First-principles data

NaLi4InO4 [C2/m] | r²SCAN+rVV10 | net magnetization 0.00 μB per atom
BaGeN2 [Cmce] | r²SCAN, averaged at 300 K | average hole effective mass 1.38 m_e
Li7Zn5Ge3 [P-43m], wavelength: 633, thickness: 10 | PBEsol | a* minus b* in the CIE L*a*b* colour space 23
Ru2AlB2 [Cmmm], spin polarization neglected | r2SCAN | average volume per atom 10.5 Å³ per atom
NdPtAsO [Pmmn] | r²SCAN+rVV10 | crystal density 10.02 g/cm3 | density of states at the Fermi level 0.329 per eV per atom
LaNiHg2 [Cmcm] | a learned potential, which relaxed it where DFT didn't | volume from machine-learning force field relaxation without DFT refinement 20.81 Å³ per atom | MLIP formation energy of the MLIP-relaxed structure -0.514 eV/atom | distance to the convex hull for the structure optimised solely with a machine-learnt potential -15 meV/atom
Na2Cd2TeO6 [C2/m] | r2SCAN | electronic dielectric permittivity ε_el (r2SCAN meta-GGA) 3.35
VRe2B4 [Immm] | PBE | calculated energy band gap 0.00 eV